tetragonal ScAuCa₂O₄ in P4/mmm, no. 123 by PBE -> ρ_calc 5.662 g cm⁻³, mean nearest-neighbour (NN) spacing 2.231 angstrom, lattice parameter a 4.218 angstrom, c-axis length 6.366 angstrom, average distance from the Sc site to its 4 nearest neighbors 2.109 angstrom
perovskite TaSrNO₂ by PBEsol -> ρ_calc 8.175 g cm⁻³, mean nearest-neighbour (NN) spacing 2.135 angstrom, lattice parameter a 5.585 angstrom, c-axis length 8.193 angstrom, shortest Ta–X distance (X any atom) 2.017 angstrom; vs experiment: a = 5.703 Å (tetragonal perovskite, powder, X-ray Rietveld refinement)
orthorhombic PTaF₈ in Cmmm, no. 65 by PBE+D3(BJ) -> ρ_calc 3.870 g cm⁻³, mean nearest-neighbour (NN) spacing 1.847 angstrom, lattice parameter a 5.947 angstrom, cell length b 7.739 angstrom, c-axis length 6.785 angstrom, average distance from the P site to its 2 nearest neighbors 1.656 angstrom
WP in Fm-3m by PBE -> ρ_calc 11.65 g cm⁻³, mean nearest-neighbour (NN) spacing 2.483 angstrom, lattice parameter a 4.966 angstrom, shortest W–X distance (X any atom) 2.483 angstrom; vs experiment: WP (MnP type, Pnma): density 12.06 g/cm³ (direct density measurement)
Ti2MoVSi4 in Pmmm by r2SCAN -> ρ_calc 5.254 g cm⁻³, mean nearest-neighbour (NN) spacing 2.518 angstrom, lattice parameter a 3.445 angstrom, cell length b 4.391 angstrom, c-axis length 7.415 angstrom, average distance from the Mo site to its 12 nearest neighbors 2.747 angstrom
tetragonal ordered Sr₀.₅Ca₀.₅PbO₃ in I4̄2m, no. 121 by LDA -> ρ_calc 7.645 g cm⁻³, mean nearest-neighbour (NN) spacing 2.203 angstrom, lattice parameter a 5.721 angstrom, c-axis length 8.469 angstrom, average distance from the Pb site to its 6 nearest neighbors 2.130 angstrom
cubic TaTiBa₂O₆ in Fm3̄m, no. 225 by PBEsol -> ρ_calc 7.554 g cm⁻³, mean nearest-neighbour (NN) spacing 2.186 angstrom, lattice parameter a 8.078 angstrom, average distance from the Ba site to its 8 nearest neighbors 2.856 angstrom
hexagonal MoTaN₂Cl₂ in P6̄m2, no. 187 by PBE+D3(BJ) -> ρ_calc 7.154 g cm⁻³, mean nearest-neighbour (NN) spacing 2.300 angstrom, lattice parameter a 3.078 angstrom, c-axis length 10.63 angstrom, average distance from the Cl site to its 3 nearest neighbors 2.495 angstrom
monoclinic NbTaC in P2₁/m, no. 11 by PBE -> ρ_calc 11.25 g cm⁻³, mean nearest-neighbour (NN) spacing 2.195 angstrom, lattice parameter a 4.973 angstrom, cell length b 3.130 angstrom, c-axis length 10.85 angstrom, ∠(a, c) of the conventional cell 90.01 °
orthorhombic SiSbCl in Ima2, no. 46, at a pressure of 1 GPa by PBE+D3(BJ) -> ρ_calc 4.234 g cm⁻³, mean nearest-neighbour (NN) spacing 2.557 angstrom, average distance from the Sb site to its 2 nearest neighbors 2.643 angstrom
CoCu2Ni in Cmmm by PBE -> ρ_calc 8.879 g cm⁻³, mean nearest-neighbour (NN) spacing 2.485 angstrom, lattice parameter a 4.970 angstrom, cell length b 7.413 angstrom, c-axis length 2.485 angstrom, average distance from the Cu site to its 12 nearest neighbors 2.531 angstrom
cubic Al₄RhCo₃ in Im3̄m, no. 229 by PBE -> ρ_calc 6.624 g cm⁻³, mean nearest-neighbour (NN) spacing 2.508 angstrom, lattice parameter a 5.792 angstrom, average distance from the Co site to its 8 nearest neighbors 2.508 angstrom
AlB2-type TiB2 in P6/mmm by PBE -> ρ_calc 4.500 g cm⁻³, mean nearest-neighbour (NN) spacing 1.960 angstrom, lattice parameter a 3.031 angstrom, c-axis length 3.224 angstrom, average distance from the Ti site to its 12 nearest neighbors 2.379 angstrom; vs experiment: density 4.52 g/cm³ (hexagonal, theoretical density), a = 3.026, c = 3.213 Å (AlB2 type (C32), X-ray diffraction)
TiSSe in P-3m1 by PBE+D3(BJ) -> ρ_calc 4.596 g cm⁻³, mean nearest-neighbour (NN) spacing 2.477 angstrom, lattice parameter a 3.413 angstrom, c-axis length 11.39 angstrom, average distance from the Ti site to its 6 nearest neighbors 2.477 angstrom
trigonal Zn₅MgO₆ in P3m1, no. 156 by PBE -> ρ_calc 5.004 g cm⁻³, mean nearest-neighbour (NN) spacing 2.000 angstrom, lattice parameter a 3.291 angstrom, c-axis length 15.83 angstrom, average distance from the Mg site to its 4 nearest neighbors 1.988 angstrom
orthorhombic AsGa₂N₃ in Imm2, no. 44 by PBEsol -> ρ_calc 5.635 g cm⁻³, mean nearest-neighbour (NN) spacing 1.966 angstrom, lattice parameter a 3.172 angstrom, cell length b 10.56 angstrom, c-axis length 4.510 angstrom, average distance from the As site to its 4 nearest neighbors 2.167 angstrom